DFT results

When a 5-layer stack of WS2 in AbA CaC BcB CaC AbA stacking (sites lettered from the bottom, anions in capitals) is calculated with rev-vdW-DF2 (remark: not checked against measurements), the VBM relative to the vacuum level above is -5.429 eV and the CBM energy referenced to the top-surface vacuum level is -4.348 eV. We ran optB86b-vdW on a 4-layer stack of MoS2 in AbA CaC AcA CbC stacking (sites lettered from the bottom, anions in capitals) (remark: not checked against measurements) and found that its VBM relative to the vacuum level above is -5.577 eV and its CBM energy referenced to the top-surface vacuum level is -4.559 eV.